{"formula": "MoSSe/MoSSe bilayer whose lower layer has its Se side up and upper layer its Se side down (S-Mo-Se then Se-Mo-S from the bottom), sliding from AbA BcB to AbA CaC", "case": "layers pressed together at 8 GPa, registry given from bottom to top, anions as capital letters", "xc": "HSE06-D3(BJ) on r²SCAN+rVV10 geometries", "remark": "not checked against measurements", "change in electrostatic potential difference across the slab (vacuum above minus vacuum below) [mV]": 214.5, "switchable 2D sheet polarization (half the size of the change in dipole per area normal to the plane) [pC/m]": 0.950}
{"formula": "ZrSSe (S-Zr-Se from the bottom) on SnSe2 bilayer as its top layer slides from the AbC AcB into the AbC BaC stacking", "case": "sites labeled bottom to top, uppercase for anions and lowercase for cations, strained to the same lattice parameter", "xc": "HSE06-D3(BJ) on r²SCAN+rVV10 geometries", "remark": "not checked against measurements", "change in electrostatic potential difference across the slab (vacuum above minus vacuum below) [mV]": -0.1, "switchable 2D sheet polarization (half the size of the change in dipole per area normal to the plane) [pC/m]": 0.001}
{"formula": "bilayer of GaSe-type Ga2SSe (S-Ga-Ga-Se from the bottom) sliding from AbbA BaaB to AbbA CbbC stacking", "case": "stacking notation starts at the bottom, capitals mark anions", "xc": "HSE06-D3(BJ) on r²SCAN+rVV10 geometries", "remark": "not checked against measurements", "change in electrostatic potential difference across the slab (vacuum above minus vacuum below) [mV]": 7.9, "switchable 2D sheet polarization (half the size of the change in dipole per area normal to the plane) [pC/m]": 0.035}